Be<sub>2</sub>Zn<sub>3</sub>SeTe<sub>4</sub> (Imm2, No. 44) | PET-MAD-S 1.6 (machine-learned potential) (remark: without LO-TO splitting) | highest-frequency Γ mode without LO–TO splitting: 482 cm^-1
Ca2AsH (P4/mmm) | GGA-PBEsol (remark: without LO-TO splitting) | highest-frequency Γ mode without LO–TO splitting: 864 cm^-1
ordered W<sub>0.5</sub>Mo<sub>0.5</sub>SSe, 2D slab, uniaxially strained by +1.6% along a shortest lattice vector | PET-MAD-S 1.6+D3(BJ) (machine-learned potential) (remark: without LO-TO splitting) | highest-frequency Γ mode without LO–TO splitting: 396 cm^-1
Li<sub>2</sub>ScTaS<sub>4</sub> (P2/m, No. 10) | PET-OMAD-S (machine-learned potential) (remark: without LO-TO splitting) | highest-frequency Γ mode without LO–TO splitting: 383 cm^-1